DFT results

[r2SCAN + SOC + Boltzmann transport with a constant mean free path] Ta₂AlC MAX phase, r2SCAN-optimized geometry (remark: not checked against measurements): transverse Lorentz-force magnetoresistance Δρ/ρ (mean over three axes, B × MFP = 100 T nm) = 1.1 %, transverse Lorentz-force magnetoresistance Δρ/ρ (mean over three axes, B × MFP = 1000 T nm) = 50 %, longitudinal orbital MR ratio [ρ(B) − ρ(0)]/ρ(0) at Bℓ = 100 T nm, three-axis mean = 0.49 %, longitudinal orbital MR ratio [ρ(B) − ρ(0)]/ρ(0) at Bℓ = 1000 T nm, three-axis mean = 12 %
[r2SCAN-D4//ωB97X-D3(BJ)] gas-phase dissociative ionization e⁻ + GaCl2(StBu) → GaCl2⁺ + StBu + 2 e⁻ (remark: not checked against measurements): thermochemical onset at 0 K = 11.51 eV
[RPBE] fcc Cu(111) / 1 atomic plane of bcc W(110) / fcc Cu(111) junction, stack listed bottom to top, 9:7:9 surface unit cells, maximum strain 1.7%, twist between close-packed rows of successive crystals 7° then 7°, leads aligned (remark: the same calculation in r2SCAN missed its lab check; an idealized interface): W_ad of the W/upper Cu interface = 3.40 J m-2
[HISS] monoclinic hafnium oxide, Co interstitial (Coᵢ), μ_tot(q = +1) = 2 μB, μ_tot(q = 0) = 1 μB, q = +1 in a metastable atomic configuration (remark: the host also self-traps holes; such values missed their lab check): E_em for hole capture at q = 0 (vertical, if radiative) = 3.94 eV
[ωB97M-V//ωB97X-D3(BJ)] gas-phase unimolecular decomposition of the ZrCl₂Br₂ cation to ZrCl₂Br + Br⁺ (remark: not checked against measurements): ΔE of dissociation at 0 K = 5.34 eV
[LC-ωPBE-D3(BJ)/SMD//B3LYP-D4] the aqueous cleavage of the Ge-O bond of GeF3-OGe(OH)3 (a cluster model of GeO2) by HF, 3 further explicit waters, etchant at 1 mol/L, associative path (remark: this method missed its lab check; no saddle was found, so a constrained structure stands in for it; in ωB97M-V/SMD it lies below a neighboring minimum, so is no barrier from that side): first transition-state free energy with respect to infinitely separated reactants (germanium–fluorine bond formation and hydrogen transfer, 25 °C) = 19.2 kJ/mol
[LDA] stack of α-In2Se3 (fourfold side down), α-In2Se3 (fourfold side down) and α-In2Se3 (fourfold side up) (bottom to top) in AbBcA BaAcB AcBbA stacking, sites labeled bottom to top, uppercase for anions and lowercase for cations (remark: not checked against measurements; rough, as the gap is nearly or fully closed): valence band edge referenced to the upper vacuum level = -5.013 eV, conduction band edge with respect to the vacuum level above the slab = -5.208 eV
[r2SCAN+rVV10] one Ir atom on free-standing monolayer h-BN with a single N vacancy, where it lands from below (remark: this method missed its lab check): z (mid-plane of the sheet = 0) = -1.45 Å